Computed values

Task: estimate the transition-state theory on r2SCAN+rVV10 result for the reaction Hf(NMe2)4 → Hf(NMe2)3* + NMe2* (Hf(NMe2)4 = tetrakis(dimethylamido)hafnium) at a full inhibitor layer of aniline (bound by aniline + OH* → C6H6N* + H2O; 4.6 per nm²), less one molecule per cell, on hydroxylated (-111) surface of monoclinic HfO<sub>2</sub> with terminal and bridging OH coverages of 2.3 and 2.3 nm⁻², respectively (lateral cell area 1.31 nm², under 10 Pa of gas) (remark: not checked against measurements; from a constrained structure, not a true saddle; with estimated vibrations).
Answer: log10 of the first-order pre-exponential factor for reaction of the adsorbed species in s⁻¹ at 250 °C 6.5 and base-10 logarithm of the unimolecular rate constant from the adsorbed state in s⁻¹ at 250 °C -32.2

Q: What does transition-state theory on r2SCAN+rVV10 give for the reaction Ru(C6H6)(chd) → C12H13Ru* + H* (by C-H scission; Ru(C6H6)(chd) = (benzene)(1,3-cyclohexadiene)ruthenium) on TiN(111) + 1 ML O (next-layer N sites) + 1/3 ML H (on O) (lateral cell area 0.93 nm², under 10 Pa of gas) (remark: this method missed its lab check on sticking probabilities; a higher saddle may lie on the way; a structure isn't fully relaxed; other bonds change too; with estimated vibrations)?
A: The log10 of the first-order pre-exponential factor for reaction of the adsorbed species in s⁻¹ at 250 °C is 13.3 and the base-10 logarithm of the unimolecular rate constant from the adsorbed state in s⁻¹ at 250 °C is -15.8.

Q: What does transition-state theory on r2SCAN+rVV10 give for the reaction AlMe2(OiPr) → AlMe(OiPr)* + Me* (AlMe2(OiPr) = isopropoxodimethylaluminium) at a full inhibitor layer of aniline (bound by aniline → C6H6N* + ½ H2; 2.7 per nm²) on bare W(110) (1.48 nm² cell, gas at 10 Pa) (remark: not checked against measurements; an unconfirmed saddle; the inhibitors move aside, over an unknown barrier; the top may be a constrained point on the way into the layer; with estimated vibrations)?
A: The log10 of the first-order pre-exponential factor for reaction of the adsorbed species in s⁻¹ at 250 °C is 13.1 and the base-10 logarithm of the unimolecular rate constant from the adsorbed state in s⁻¹ at 250 °C is 1.9.

Q: What does transition-state theory on r2SCAN+rVV10 give for the reaction O-[C5H10F3Si]* + MoCl5 → O-MoCl4* + [C5H10F3Si]Cl at a full inhibitor layer of (dimethylamino)dimethyl(3,3,3-trifluoropropyl)silane (bound by SiMe2(C2H4CF3)(NMe2) + H* → SiC5H10F3* + C2H7N; 2.1 per nm²) on amorphous SiO2 with 4.1 OH per nm² (1.45 nm² cell, gas at 10 Pa) (remark: not checked against measurements; one patch of a glass that a learned potential made; the slab has a lower form; with estimated vibrations)?
A: The log10 of the first-order pre-exponential factor for reaction of the adsorbed species in s⁻¹ at 400 °C is 12.2 and the base-10 logarithm of the unimolecular rate constant from the adsorbed state in s⁻¹ at 400 °C is -4.4.